DFT results

r²SCAN+rVV10 gives an N atom (in C4H13N2Si; bonded to 2 C and Si) of the adsorbed product of the step O-H* + SiH(NMe2)3 → O-SiH(NMe2)2* + HNMe2 on hydroxylated m-HfO2(-111) surface with terminal OH, bridging OH and H2O coverages of 2.3, 2.3 and 2.3 nm⁻² (surface coverage 0.76 nm⁻²) (remark: the product may have lower forms) a r(N-C) of 1.45 angstrom, a r(N-Si) of 1.71 angstrom and a vertical offset Δz from the highest non-H atom of the pre-adsorption surface of 2.3 angstrom.

RPBE//rev-vdW-DF2 gives MoCp2 adsorbed on Si-terminated hexagonal MoSi2(10-11) (remark: the same calculation in rev-vdW-DF2 missed its lab check; the surface itself rearranges) a formation energy relative to Mo(s), CH4(g) and H2(g) of 12.77 eV.

RPBE on rescaled r²SCAN geometries predicts that the S(i) defect in tetragonal IrO2 (P42/mnm) (S on the O site with the host atom pushed off it, p(S2) = 1 bar, assuming no compound formation) (remark: not checked against measurements) has a log10 of the equilibrium concentration of dissolved S in atoms per host atom at 100 °C of -58.4, a log10 of the equilibrium concentration of dissolved S in atoms per host atom at 400 °C of -34.8 and a log10 of the equilibrium concentration of dissolved S in atoms per host atom at 800 °C of -23.8.

HSE06 on r²SCAN geometries gives an O atom (bonded to 1 Ga and 3 Zn; 2.98 Å from the defect) at interstitial H (charge +1; as a hydroxyl; nearest metals Zn at 2.3 Å, Zn at 2.3 Å, Zn at 2.5 Å, Zn at 2.6 Å and Zn at 2.6 Å) in amorphous gallium-zinc oxide (1:5 Ga:Zn) (remark: such values missed their lab check; a learned potential made the glass) a C_Q (e²qQ/h) of ¹⁷O of 2.95 MHz.